formula; space group; system; theory; result
Ni₃Pd₃Na₂Ge₄; #191; under uniaxial strain of -1% in the [0001] direction; PET-OMat-S (machine-learned potential); "strain-induced change in total energy 0.656 meV per atom; stress along the uniaxial loading direction (positive for tension) -1.253 GPa"
AlYO₃; #167; +0.75% (0001) biaxial strain; SevenNet-0+D3(BJ) (machine-learned potential); "strain-induced change in total energy 1.588 meV per atom; mean in-plane stress σ∥ (positive = tensile) 3.311 GPa"
Ag₆GeCrS₈; #6; +1% (010) biaxial strain; PET-OMAD-S (machine-learned potential); "strain-induced change in total energy 0.980 meV per atom; mean in-plane stress σ∥ (positive = tensile) 0.720 GPa"
Bi3Sb; Pm; +2.25% uniaxial strain along [001]; DFT (PBEsol); "strain-induced change in total energy 2.620 meV per atom; stress along the uniaxial loading direction (positive for tension) 1.107 GPa"
Zn₃CdMg₂O₆; #8; -0.5% (001) biaxial strain; MACE-MPA-0 (machine-learned potential); "strain-induced change in total energy 0.215 meV per atom; mean in-plane stress σ∥ (positive = tensile) -0.534 GPa"
In₄PAs₃; #25; +2.4% (001) biaxial strain, out-of-plane dimension fixed; DFT (PBEsol); "strain-induced change in total energy 11.71 meV per atom; mean in-plane stress σ∥ (positive = tensile) 2.726 GPa"
AlIrRuTi; #99; +1.2% (110) biaxial strain; DFT (PBE); "strain-induced change in total energy 5.179 meV per atom; mean in-plane stress σ∥ (positive = tensile) 4.841 GPa"
hcp Rh; -; under uniaxial strain of +1% in the [0001] direction; PET-OMAD-S (machine-learned potential); "strain-induced change in total energy 1.331 meV per atom; stress along the uniaxial loading direction (positive for tension) 3.217 GPa"